{"compound": "CrRuP", "space_group": "P-62m, No. 189", "method": "r2SCAN meta-GGA", "remark": "the magnetic order is undecided", "largest local moment [Bohr magnetons]": 2.93, "net magnetization [T]": 0.31, "Fermi-level spin polarization magnitude [%]": 14, "E(lowest non-FM order) − E(FM) [meV per magnetic atom]": -107.5}
{"compound": "CuMnOSe", "space_group": "P63mc, No. 186", "method": "r2SCAN+rVV10", "largest local moment [Bohr magnetons]": 3.83, "net magnetization [T]": 0.00, "Fermi-level spin polarization magnitude [%]": 0.00, "E(lowest non-FM order) − E(FM) [meV per magnetic atom]": -48}
{"compound": "AlRuO3", "space_group": "Pc, No. 7", "method": "r2SCAN meta-GGA", "largest local moment [Bohr magnetons]": 0.86, "net magnetization [T]": 0.00, "Fermi-level spin polarization magnitude [%]": 0.00}
{"compound": "Fe2Pt", "space_group": "I41/amd, No. 141", "method": "r2SCAN meta-GGA", "largest local moment [Bohr magnetons]": 3.14, "net magnetization [T]": 1.85, "Fermi-level spin polarization magnitude [%]": 60, "E(lowest non-FM order) − E(FM) [meV per magnetic atom]": 78}